Calculated properties

hexagonal F2INa (P6_3/mmc) by r2SCAN → energy of formation -1.90 eV per atom
orthorhombic ordered In0.8Ga0.2As0.2Sb0.8 (Imm2) by r2SCAN → energy of formation -0.25 eV per atom
trigonal As4Cu2Mg2Sr3 (P-3m1) by WC (remark: doubtful: it includes the strain energy of another functional's geometry) → energy of formation -0.88 eV per atom
orthorhombic ordered In0.5Ga0.5As0.75Sb0.25 (Cmm2) by SG4 → energy of formation -0.13 eV per atom
tetragonal FKRb2Te (P4/mmm) by PBEsol+D3 → energy of formation -1.89 eV per atom
tetragonal AgAlO4Zn2 (I-42m) by r2SCAN → energy of formation -1.82 eV per atom
orthorhombic Cs4H4PdPt (Cmmm) by HSE06 → energy of formation -0.34 eV per atom
Sr4Pt (P2/m) by HSE06 → energy of formation -0.45 eV per atom
Ca2Mg4PdPt3 (Amm2) by PET-OMat-S (machine-learned potential) → energy of formation -0.74 eV per atom
monoclinic Mo2S5SeTi (Cm) by rVV10 → energy of formation -0.95 eV per atom
tetragonal AgO4VZn (I-4) by r2SCAN → energy of formation -1.79 eV per atom
tetragonal AgAlCu2 (I-4m2) by HSE06 (remark: doubtful: it includes the strain energy of another functional's geometry) → energy of formation -0.09 eV per atom
orthorhombic CuLa2OsSi6 (Amm2) by PBEsol → energy of formation -0.62 eV per atom
rhombohedral C2Nb2Zr (R-3m) by r2SCAN → energy of formation -0.80 eV per atom
monoclinic ordered In0.5Al0.5S0.5Te0.25Se0.25 (Pm) by LDA → energy of formation -0.57 eV per atom
La2Ni2GeAs (P-6m2) by HSE06 → energy of formation -1.01 eV per atom
orthorhombic ordered Ga0.75Al0.25P0.25As0.75 (Pmm2) by PBEsol → energy of formation -0.37 eV per atom
Ag2SO2 (Fdd2) by r2SCAN → energy of formation 0.10 eV per atom
Ti5AlMo3Ni3 (Cmm2) by r2SCAN → energy of formation -0.28 eV per atom
tetragonal AgAlS4Si (I-4) by N12 → energy of formation -0.65 eV per atom
BaMgGa2Al (I-4m2) by HSE06 → energy of formation -0.40 eV per atom
La3YSc4S12 (Pm) by MACE-MPA-0 (machine-learned potential) → energy of formation -2.07 eV per atom
monoclinic BaO6W2 (C2/m) by PBEsol → energy of formation -2.42 eV per atom
rhombohedral CTa2Zn (R3m) by PET-OMat-S (machine-learned potential) → energy of formation -0.40 eV per atom